Simulation summary

WC gives KRhO2 in P6_3/mmc a hole mass (harmonic mean over directions) of 5.699 m_e.
PBEsol gives LaScIn4 in P6/mmm an elastic constant C44 of 50.89 GPa, a Drude plasma energy (mean over directions) of 3.060 eV, a Drude plasma energy (in the basal plane) of 3.136 eV, a resistivity times mean free path, ρλ (mean over directions) of 24.29 10⁻¹⁶ Ω m², a resistivity times mean free path, ρλ (in the basal plane) of 25.72 10⁻¹⁶ Ω m² and a resistivity times mean free path, ρλ (along c) of 21.85 10⁻¹⁶ Ω m².